Simulation summary

r2SCAN ΔSCF on r2SCAN+rVV10 geometries run on bare α-Al2O3(0001), F atom (bonded to C; one of 2 alike) of intact adsorbed CHF3, coverage 0.73 per nm² (remark: not checked against measurements) finished: core-level F 1s binding-energy shift (relative to F bonded to C in gaseous CHF3) = -0.15 eV, initial-state part of the F 1s shift (relative to F bonded to C in gaseous CHF3) = 0.91 eV, final-state (screening) part of the F 1s shift (relative to F bonded to C in gaseous CHF3) = -1.06 eV